Computed values

Q: What does PBEsol on r2SCAN geometries give for the mean line of the regular Ta atoms inside the electrode in a stack of TaC–monoclinic HfO$_{2}$–TaC junction with all three layers (001)-oriented (remark: one small model of the interface)?
A: The spread (standard deviation) of initial-state 4f core-level shifts among tantalum atoms is 0.02 eV.

Task: estimate the r2SCAN-D4//ωB97X-D3(BJ) result for the gas-phase dissociative ionization e⁻ + Ti(NH2)2(NMe2) → Ti(NH2)(NMe2)⁺ + NH2 + 2 e⁻ (remark: not checked against measurements).
Answer: thermochemical reaction threshold ΔE(0 K) 10.03 eV

Task: estimate the PBEsol (partly with r2SCAN force constants) + T-matrix and Boltzmann transport result for H on O's site in monoclinic HfO2 in P21/c (threefold O site, charge +1, no free-carrier scattering, 1e20 defects/cm³, axes a < b < c) (remark: the same calculation in r2SCAN missed its lab check on dopants that give free carriers; the defect's scattering is probably a little low; the host's anharmonic force constants fit less well than usual).
Answer: lattice thermal conductivity κ$_{lat}$ in the [100] direction at 300 K 12.1 W m⁻¹ K⁻¹, lattice contribution to the thermal conductivity along [010] at 300 K 13.8 W m⁻¹ K⁻¹ and κ$_{ph}$ (⊥ ab, T = 300 K) 10.5 W m⁻¹ K⁻¹

Task: estimate the RPBE + a wind-force scattering model result for the migration of a substitutional Ir impurity atom into a neighboring V_W in tungsten (W) in Im$\bar{3}$m, no. 229 (hop length 2.74 Å, hop vector (0.5, 0.5, 0.5) in units of the lattice vectors a, b, c) (remark: the same calculation in r2SCAN missed its lab check; its sign is often wrong in transition metals).
Answer: electron-wind coefficient K = Z*$_{wind}$ ρ for current along the jump (negative for a push along the electron flow) -416 μΩ·cm

Task: estimate the transition-state theory on r2SCAN+rVV10 result for MoCl5 adsorbed on a full inhibitor layer of butylphosphonic acid (bound by BuPO3H2 → PC4H10O3* + H*; 3.8 per nm²), less one molecule per cell, on clean C54-TiSi$_{2}$(001) surface (1.57 nm² supercell) (remark: not checked against measurements; the adsorbed precursor is ionized, so this holds only at about one per cell; the slab has a lower form; with estimated vibrations).
Answer: activation energy for molecular desorption from the Arrhenius equation at 400 °C 2.13 eV, log10 of the pre-exponential for desorption of the adsorbed molecule without reaction, in s⁻¹, at 400 °C 16.8, log10 of the rate coefficient for molecular desorption in s⁻¹ at 250 °C -3.8, log10 of the rate coefficient for molecular desorption in s⁻¹ at 400 °C 0.9 and log10 of the rate coefficient for molecular desorption in s⁻¹ at 550 °C 3.8

Q: What does LAK give for oxygen vacancy defect in an amorphous Al$_{2}$O$_{3}$ capacitor with top and bottom Ru(0001) electrodes (3-fold Al-coordinated site in a-Al$_{2}$O$_{3}$, 7.5 Å from the electrode's outermost plane at interface 2, 10.5×10¹³ cm⁻²) (remark: one site in one model)?
A: The defect-to-electrode electron transfer (Bader charge analysis) is 1.58.

Task: estimate the HSE06 result for substitutional Ta on the Mo site with an adjacent H adatom in freestanding single-layer 2H-MoSe$_{2}$ (remark: the same atoms are lower as another defect; a lower bound, as the guest's own compounds aren't counted; not checked against measurements).
Answer: defect formation energy (DFE) for charge state 0 (Mo-rich, Ta source: bcc Ta, H source: H$_{2}$ gas) 0.10 eV and defect formation energy (DFE) for charge state 0 (Se-rich, Ta source: bcc Ta, H source: H$_{2}$ gas) -2.21 eV

Task: estimate the PBEsol (partly with r2SCAN force constants) + T-matrix result for Hf$_{Ga}$ in gallium(III) nitride (GaN) (charge state +1) (remark: not checked against measurements; the defect's scattering is probably a little low; a weak resonance can come from the cell's size; from a small supercell, whose images affect the defect strongly).
Answer: phonon frequency at the scattering resonance 2.8 THz

Q: What does LAK on r2SCAN geometries give for an O atom (bonded to 2 In and 2 Ga; to 2 In and 1 Ga without the defect; 3.88 Å from the defect) at an O vacancy holding one H (charge -1; as H on metal; the missing O was bonded to 1 Ga and 2 Zn; nearest metals Zn at 1.3 Å, Zn at 1.6 Å, Ga at 1.7 Å, In at 3.1 Å and Zn at 3.5 Å) in amorphous InGaZnO4 of low density (5.24 g/cm³) (remark: such values missed their lab check; a learned potential made the glass; metals trap two of the electrons, and in HSE06 such forms are almost never as stable as charge +1)?
A: The C_Q (e²qQ/h) of ¹⁷O is 3.48 MHz.

Task: estimate the r2SCAN+rVV10 result for B-doped wurtzite Al$_{0.75}$Sc$_{0.25}$N with B on 8.33% of cation sites (biaxially strained (-1%) (0001) film, single Al$_{32}$Sc$_{12}$B$_{4}$N$_{48}$ SQS, coherent polarization reversal through the layered hexagonal phase).
Answer: half the switched polarization along c 124.5 μC/cm2, average anion displacement during polarization switching, measured against the cations 1.135 Å and effective charge of an anion over its travel -2.99 e

Q: What does r2SCAN give for an O atom (bonded to 1 In and 3 Zn; to 1 In, 1 Ga and 2 Zn without the defect; 2.63 Å from the defect) at an O vacancy holding one H (charge -1; as H on metal; the missing O was bonded to 1 In, 1 Ga and 2 Zn; nearest metals Zn at 2.0 Å, Ga at 2.0 Å, In at 2.1 Å, Zn at 2.3 Å and Zn at 3.4 Å) in amorphous InGaZnO_x (In/Ga/Zn molar ratio 1/1/2) (remark: such values missed their lab check; a learned potential made the glass; it may ionize in a larger cell; metals trap two of the electrons, and in HSE06 such forms are almost never as stable as charge +1)?
A: The C_Q (e²qQ/h) of ¹⁷O is -1.59 MHz and the quadrupolar asymmetry is 0.59.

Task: estimate the ωB97M-V/C-PCM//B3LYP-D4 result for water-induced Si–H scission in SiH$_{2}$F-H under aqueous conditions (neat H₂O, associative path, 3 added explicit H₂O) (remark: this method missed its lab check; in ωB97M-V/SMD it lies below a neighboring minimum, so is no barrier from that side).
Answer: relative Gibbs energy of TS2 (2 H transfers, 25 °C, separated reactants = 0) 68.2 kJ mol⁻¹

Q: What does one-shot HSE06 on r2SCAN+rVV10 orbitals and geometries give for a free-standing (201) film of 3 cation layers cut from antipolar orthorhombic (Pbca) Hf0.5Zr0.5O2 (indexed on a 10.0 × 5.2 × 5.1 Å cell, Hf and Zr in alternate planes, bare) (remark: not checked against measurements; the film left that phase as it relaxed, and what it became depends on the search)?
A: The slab energy in excess of the bulk crystal divided by the total area of both surfaces is 1.328 J/m² and the ΔE vs. bulk monoclinic (P21/c) is 1086.1 meV per cation.

Q: What does rev-vdW-DF2 give for adsorbed W(CO)$_{6}$ on bare Cu(111) (coverage 1.14 per nm², reacted: split into WC5O5 (on Cu) and CO (on Cu), 1 W-C bond opened) (remark: the same calculation in r2SCAN+rVV10 missed its lab check; other products may be lower)?
A: The reactive adsorption energy from the gas (negative if exothermic) is -1.16 eV.

Task: estimate the PBEsol result for a single ruthenium adatom at a B step with a triangular microfacet on Ru(0001), with Sb in every third edge site (remark: the same calculation in r2SCAN+rVV10 missed its lab check on metal adatoms; functionals disagree on its spin; the added element's arrangement is assumed; one such structure, met by chance).
Answer: adsorption energy vs. the gas-phase atom in the incorporated or restructured geometry -7.546 eV

Task: estimate the rev-vdW-DF2 result for 2,4-pentanedione (enol tautomer) on bare Ta(110) (adsorbed as the whole molecule, 0.81 per square nanometre) (remark: the same calculation in r2SCAN+rVV10 missed its lab check).
Answer: adsorption energy, defined as E(adsorbate/surface) − E(surface) − E(free adsorbate) -3.22 eV

Q: What does PBEsol with spin–orbit coupling + Landauer transport give for the Σ85 (760)[001] symmetric tilt grain boundary in fcc Ir (remark: the same calculation in r2SCAN missed its lab check; a lower structure may exist; the boundary changed form in its last relaxation)?
A: The areal resistance is 0.182 fΩ m², the electron reflection coefficient R (mean) is 26.0 % and the ballistic Landauer conductance per unit area is 1.426 ×10¹⁵ S/m².

Task: estimate the a mean-field microkinetic model on optB88-vdW//rev-vdW-DF2 (worse than guessing on published processes) result for Ni(CH$_{2}$CHCH$_{2}$)$_{2}$/Si$_{3}$H$_{8}$ thermal ALD of NiSi$_{2}$ (Ni(CH$_{2}$CHCH$_{2}$)$_{2}$ dosed first) on Si-terminated NiSi$_{2}$(111) (doses: 10 Pa for 2 s then 100 Pa for 10 s, with 5 s purges) (remark: this model missed its lab check; growth from the precursor alone may be false; the model has no sink for the precursor's carbon, so any that stays limits growth; saturation is unsure, as dense layers rebuild the surface; no growth of NiSi2, with solid C favoured; that may be false, as this functional puts deposition too far uphill; not yet steady).
Answer: net growth per cycle (GPC) of Ni at 100 °C 0.13 atoms/nm² and net growth per cycle (GPC) of Si at 100 °C 0.071 atoms/nm²

Q: What does r2SCAN+rVV10 give for substitutional Mg on the Zn site at the 180° domain wall lying in the (21$\bar{3}$0) plane of wurtzite ZnO (IDB* model, kink interval 2½ cells, step mechanism: kink motion, charge: 0, wall area per defect: 89 Å²) (remark: not checked against measurements)?
A: The binding energy between defect and domain wall, E$_{b}$ > 0 for attraction is 0.018 eV and the magnitude of the defect energy difference between the two domains is 0.000 eV.

Task: estimate the r2SCAN+rVV10 on rescaled r2SCAN geometries result for vacancy-trapped nitrogen in zirconium (Zr) in P6$_{3}$/mmc, no. 194 (relative to the vacancy-free host, N adjacent to 5 Zr, NH$_{3}$ as N source and H$_{2}$ as by-product) (remark: not checked against measurements; a site further from the vacancy may bind it more).
Answer: dissolution energy neglecting zero-point vibrations -0.35 eV and zero-point-corrected dissolution energy (zero-point term from r²SCAN) -0.79 eV

Task: estimate the r2SCAN-D4//ωB97X-D3(BJ) result for the gas-phase dissociative ionization e⁻ + Fe(CO)3(NH3) → Fe(CO)2(NH3) + CO⁺ + 2 e⁻ (remark: not checked against measurements).
Answer: thermochemical reaction threshold ΔE(0 K) 15.66 eV

Q: What does r2SCAN-D4//PBE0-D3(BJ) give for gaseous Ru(iPr-fmd)2 (iPr-fmd: N,N'-diisopropylformamidinato)?
A: The energy of the broken-symmetry singlet relative to the triplet is 24.3 kJ mol⁻¹.

Q: What does r2SCAN give for an O atom (neighbours Zn at 2.11 Å (which has 4 O), In at 2.12 Å (5 O), Zn at 2.20 Å (5 O), In at 2.32 Å (5 O); 2.54 Å from the defect) at an O vacancy (charge +2; the missing O was bonded to 3 In; nearest metals In at 2.3 Å, In at 2.6 Å, In at 2.6 Å, Zn at 2.9 Å and In at 2.9 Å) in amorphous InGaZnO_x (In/Ga/Zn molar ratio 5/1/3) (remark: not checked against measurements; a learned potential made the glass; without the cell's charged background, about 0.2 eV higher per unit of positive charge; with the core hole its sign may differ)?
A: The initial-state O 1s core-level binding energy shift relative to the O average in the defect-free film is 0.38 eV and the initial-state O 1s core-level shift (CLS) from the same atom's binding energy in the pristine structure is 0.69 eV.

Q: What does HSE06 give for H_i defect in amorphous In-Ga-Zn oxide, cation ratio In:Ga:Zn = 1:2:1 (remark: a learned potential made the glass; not checked against measurements; some of its traps are shallow in r2SCAN, and may ionise in a larger cell)?
A: The standard deviation among sites of the energy of the hydroxyl form with two neighbouring trapped electrons minus that of the hydride form in the -1 charge state is 0.33 eV.